Calculated properties

Within r2SCAN+U, the neutral point defect v_{O} in Mn₂FeWO₆ in P1, No. 1 (O-rich) is found to have a formation enthalpy of 5.15 eV. The neutral point defect v_{O} in CdPtRh₂O₆ in Cmmm, No. 65 (O-rich) was studied in r²SCAN, where its formation enthalpy equals 2.68 eV. Within r²SCAN, the neutral point defect v_{Ti} in rutile titanium(IV) oxide in P4₂/mnm, No. 136 (Ti-rich) is found to have a formation enthalpy of 13.83 eV. The neutral point defect v_{S} in CaAg₂S₂ in P3̄m1, No. 164 (S-rich) was studied in r²SCAN, where its formation enthalpy equals 2.09 eV. The neutral point defect v_{Te} in Cu₂MgGeTe₄ in I4̄2m, No. 121 (Te-rich) was studied in r2SCAN+rVV10, where its formation enthalpy equals 2.15 eV. Within HSE06, the neutral point defect v_{O} in α-lithium metagallate in R3̄m, No. 166 (O-rich) is found to have a formation enthalpy of 5.39 eV. The neutral point defect v_{Cu} in CaCu₄Ag in Cmmm, No. 65 (Cu-rich) was studied in r²SCAN, where its formation enthalpy equals 0.77 eV. The neutral point defect v_{O} in Ba₇YO₈ in Fm3̄m, No. 225 (O-rich) was studied in r2SCAN+rVV10, where its formation enthalpy equals 6.42 eV. Within r²SCAN, a neutral S vacancy in Ca2Al2Te2S3 in P-3m1 (S-rich) is found to have a formation enthalpy of 3.37 eV. A neutral Al vacancy in InAlSe3 in P61 (Al-rich) was studied in r²SCAN, where its formation enthalpy equals 4.45 eV. Within r2SCAN+rVV10, the neutral point defect v_{Bi} in BiSb₂Se₄ in Cmcm, No. 63 (Bi-rich) is found to have a formation enthalpy of -0.72 eV. Within r2SCANh, the neutral point defect v_{O} in scheelite-type barium molybdate(VI) in I4₁/a, No. 88 (O-rich) is found to have a formation enthalpy of 5.17 eV. A neutral S vacancy in CuGeAsS in Pca21 (S-rich) was studied in r²SCAN, where its formation enthalpy equals 1.87 eV. Within r2SCAN+rVV10, the neutral point defect v_{Zn} in MgZnS₂ in Pna2₁, No. 33 (Zn-rich) is found to have a formation enthalpy of 4.86 eV. Within r²SCAN, a neutral O vacancy in Na5H7Se4O18 in P-1 (O-rich) is found to have a formation enthalpy of 0.65 eV. Within r2SCAN+rVV10, the neutral point defect v_{B} in cesium fluoborate (CsBF₄) in Pnma, No. 62 (B-rich) is found to have a formation enthalpy of 13.83 eV. Within r2SCAN+rVV10, a neutral Te vacancy in Ba2GeTe2Se2 in P21/m (Te-rich) is found to have a formation enthalpy of 1.31 eV. Within r²SCAN, the neutral point defect v_{N} in AcHf₄N₆ in Cmcm, No. 63 (N-rich) is found to have a formation enthalpy of 3.99 eV. The neutral point defect Va_{O} in cadmium orthovanadate (Cd₃V₂O₈) in P2₁, No. 4 (O-rich) was studied in r²SCAN, where its formation enthalpy equals 4.14 eV. Within r2SCAN+U, a neutral O vacancy in Ga2VO4 in Imma (O-rich) is found to have a formation enthalpy of 4.74 eV. A neutral Pt vacancy in Li2Pt3Si in R-3m (Pt-rich) was studied in r²SCAN, where its formation enthalpy equals 1.98 eV. The neutral point defect v_{O} in Al₂Ti₇O₁₅ in C2/m, No. 12 (O-rich) was studied in r²SCAN, where its formation enthalpy equals 5.88 eV. The neutral point defect v_{Pd} in LuPdIn in P6̄2m, No. 189 (Pd-rich) was studied in r²SCAN, where its formation enthalpy equals 1.53 eV. Within r2SCAN+rVV10, a neutral W vacancy in TaWTe4 in Pmn21 (W-rich) is found to have a formation enthalpy of 1.62 eV. Within r2SCAN+rVV10, the neutral point defect v_{Hg} in Hg₂ZnTe₃ in Cc, No. 9 (Hg-rich) is found to have a formation enthalpy of 1.19 eV. The neutral point defect v_{Te} in ZnBe₃Te₄ in P4̄3m, No. 215 (Te-rich) was studied in r2SCAN+rVV10, where its formation enthalpy equals 3.88 eV. Within r²SCAN, the neutral point defect v_{N} in ErTi₄N₆ in Cmcm, No. 63 (N-rich) is found to have a formation enthalpy of 2.75 eV. A neutral O vacancy in InGa3O6 in Cm (O-rich) was studied in r²SCAN, where its formation enthalpy equals 4.20 eV. The neutral point defect v_{Hf} in dihafnium silicide (Hf₂Si) in I4/mcm, No. 140 (Hf-rich) was studied in LDA, where its formation enthalpy equals 4.59 eV. Within r²SCAN, the neutral point defect v_{Se} in Mg₂SiSe₄ in I4̄, No. 82 (Se-rich) is found to have a formation enthalpy of 3.13 eV. Within r²SCAN, the neutral point defect v_{O} in niobium dioxide fluoride (NbO₂F) in Cc, No. 9 (O-rich) is found to have a formation enthalpy of 4.36 eV. The neutral point defect v_{Rh} in ScRhSi₂ in Pnma, No. 62 (Rh-rich) was studied in r²SCAN, where its formation enthalpy equals 3.37 eV.